Computed values

Q: What does r2SCAN give for Al9WTi2 in Fmmm, No. 69?
A: The intrinsic resistivity at 300 K is 25.7 μΩ cm.

Task: estimate the PET-OMAD-S (machine-learned potential) result for PtV3Hf2 in R-3m, No. 166 (+1.5% uniaxial strain along [0001]) (remark: without LO-TO splitting).
Answer: maximum zone-center phonon frequency (no LO-TO splitting) 307 cm-1

Task: estimate the HSE06 result for CsFrAt2 in P4/mmm, No. 123 (+1.6% biaxial strain in the (001) plane, other dimensions held).
Answer: calculated E_gap 3.47 eV

Q: What does r2SCAN give for PtK2Se2 in Cmc21, No. 36 (on the lattice of K2PtS2) (remark: without LO-TO splitting)?
A: The maximum zone-center phonon frequency (no LO-TO splitting) is 241 cm-1.

Task: estimate the PBEsol result for ScLa3Se4O4 in C2, No. 5.
Answer: calculated E_gap 0.43 eV

Task: estimate the r2SCAN result for AgNaGe2H6 in Pm, No. 6.
Answer: calculated E_gap 2.12 eV

Q: What does r2SCAN give for Zr2InS in R3m?
A: The ρ is 6.565 g/cm³, the average nearest-neighbor distance is 2.668 Å, the length of lattice vector a is 3.546 Å, the unit cell dimension c is 22.95 Å and the mean bond length between the Zr site and its 3 nearest neighbours is 2.525 Å.

Q: What does PET-OMAD-S (machine-learned potential) give for Cu2V4CN in P-3m1, No. 164?
A: The elastic stiffness constant C44 is 80.06 GPa, the ν (Hill average) is 0.301, the longitudinal wave velocity of the polycrystalline aggregate is 6.537 km/s, the transverse wave speed c_T in a polycrystalline solid is 3.488 km/s and the Debye temperature derived from elastic moduli is 522.3 K.